First-principles data

crystal; system; functional; remark; thermodynamic energy threshold E_thr at 0 K [eV]
gas-phase dissociative electron attachment e⁻ + TaCl4(acac) → TaCl3(acac)⁻ + Cl; acac: acetylacetonato; ωB97M-V//ωB97X-D3(BJ); "not checked against measurements; spin-contaminated"; 2.07
gas-phase dissociative electron attachment e⁻ + InMe(NEtMe) → In(NEtMe) + CH3⁻; -; CCSD(T)//ωB97X-D3(BJ); not checked against measurements; 0.69
the gas-phase dissociative ionization e⁻ + Cu(hfac)(vtms) → Cu(hfac)⁺ + SiMe3(vinyl) + 2 e⁻; hfac: hexafluoroacetylacetonato, vtms: vinyltrimethylsilane; B2GP-PLYP-D3(BJ)//ωB97X-D3(BJ); "not checked against measurements; the double hybrid and the other functionals disagree"; 11.58
formation of the SiH3CHCH2SiH3⁺/H⁻ ion pair in electron collisions with free (CH2SiH3)2 molecules; parent molecule: 1,4-disilabutane; CCSD(T)//ωB97X-D3(BJ); not checked against measurements; 10.28